Simulation summary

amorphous InGaZnO₄ (a-InGaZnO₄), O atom (of a hydroxyl; neighbours Zn at 1.99 Å (which has 5 O), Ga at 2.01 Å (5 O), Zn at 2.25 Å (4 O); H at 0.989 Å; 0.99 Å from the defect) at interstitial H (charge +1; as a hydroxyl; nearest metals Ga at 2.5 Å, Zn at 2.5 Å, Zn at 2.7 Å, Ga at 2.7 Å and Ga at 2.8 Å) | LAK with a full core hole on r²SCAN geometries (remark: such values missed their lab check; a learned potential made the glass; includes a lasting rearrangement of the glass) | shift of the onset of the O K-edge absorption (relative to the same atom without the defect) 1.86 eV | shift of the centroid of the O K-edge absorption (relative to the same atom without the defect) 0.92 eV